Cs2NdIO6 (space group Fm-3m) by r2SCAN+rVV10 -> formation energy -1.81 eV per atom
Ca1 Mn2 N2 (space group P3̄m1) by r2SCAN -> formation energy -0.74 eV per atom
Cu2 Na1 O4 V1 (space group I4̄2m) by r2SCAN+U -> formation energy -1.67 eV per atom
Al4 Ga6 O15 (space group C2/m) by r2SCAN -> formation energy -2.56 eV per atom
As1 Ge6 Hg1 Sb1 Si1 (space group Imm2) by r2SCAN -> formation energy 0.06 eV per atom
spinel MgRh2O4 (space group Fd-3m) by r2SCAN -> formation energy -1.50 eV per atom
aluminum arsenate (AlAsO₄) (space group I4₁md) by r2SCAN -> formation energy -2.15 eV per atom; vs experiment: AlAsO4 (P3121): formation enthalpy -1431.1 kJ/mol, or -2.4721 eV/atom (298.15 K)
Bi2 K1 Mn2 (space group I4/mmm) by r2SCAN+rVV10 -> formation energy -0.23 eV per atom
La1 O16 Sr7 V4 (space group P4mm) by r2SCAN -> formation energy -3.10 eV per atom
In3 P4 Tl1 (space group P4̄3m) by r2SCAN+rVV10 -> formation energy -0.22 eV per atom
AlVO4 (space group Cmcm) by r2SCAN -> formation energy -2.84 eV per atom
Ge3 Pt4 Sb2 Te3 (space group P1) by r2SCAN+rVV10 -> formation energy -0.49 eV per atom
Sb1 Tc2 Ti1 (space group Fm3̄m) by PBEsol -> formation energy -0.36 eV per atom
Br1 H2 Hg1 N1 (space group Pmma) by rev-vdW-DF2 -> formation energy -0.27 eV per atom
K4 S2 Se1 Zn1 (space group P2₁) by HSE06 -> formation energy -1.09 eV per atom
Hf3 Mg1 N1 (space group Pm3̄m) by r2SCAN -> formation energy -0.70 eV per atom
mercurous tungstate (Hg₂WO₄) (space group C2/c) by HSEsol -> formation energy -1.38 eV per atom; vs experiment: Hg2WO4 (phase not stated): formation enthalpy -958 kJ/mol, or -1.42 eV/atom (298 K)
orthorhombic lutetium tungstate by r2SCAN -> formation energy -2.83 eV per atom
Ta2Mo4C3N3 (space group Amm2) by r2SCAN -> formation energy -0.64 eV per atom
F13 O2 V3 (space group Pnma) by r2SCAN+U+rVV10 -> formation energy -2.54 eV per atom
B1 Ni4 Si1 (space group P6̄) by r2SCAN -> formation energy -0.39 eV per atom
Cu2 Ge1 Li1 (space group Fm3̄m) by r2SCAN -> formation energy -0.17 eV per atom
Ca7Ti6Nb2O24 (space group R32) by r2SCAN+rVV10 -> formation energy -3.39 eV per atom
Ge2 Nb9 Sb1 (space group P3̄c1) by r2SCAN -> formation energy -0.34 eV per atom
Sc5Zr4TiCo5Ni5As10 (space group R3m) by r2SCAN -> formation energy -0.94 eV per atom
BiScS3 (space group P21/m) by r2SCAN -> formation energy -1.26 eV per atom
HfW2O8 (space group C2/c) by HSE06 -> formation energy -2.52 eV per atom
hafnium disilicide (HfSi₂) (space group Fddd) by PBEsol -> formation energy -0.62 eV per atom
K1 N12 Na3 (space group P422) by r2SCAN -> formation energy -0.12 eV per atom
Cl2 Co2 O3 Te1 (space group P2₁/m) by r2SCAN+U+rVV10 -> formation energy -1.18 eV per atom
At2 K4 Te1 (space group I4/mmm) by r2SCAN -> formation energy -1.33 eV per atom
icosahedral boron arsenide (B₆As) by r2SCAN+rVV10 -> formation energy -0.21 eV per atom